DFT results

Q: What does HSE06+D3(BJ) give for Ga2NP [Cm, No. 8]?
A: The calculated band gap Eg is 0.00 eV.

Task: estimate the LDA result for Ga2AsSb [Pmm2].
Answer: calculated band gap Eg 0.00 eV
As measured, GaAs0.5Sb0.5 (alloy, F-43m) has a band gap of 0.81 eV.

Task: estimate the PBEsol result for Ca3BSbO3 [P6_3/mmc, No. 194].
Answer: calculated band gap Eg 2.14 eV

Q: What does PBEsol+SOC give for NaCaLuH6 [P-6, No. 174] (ε_biax = -1.5% in the (0001) plane)?
A: The calculated band gap Eg is 2.93 eV.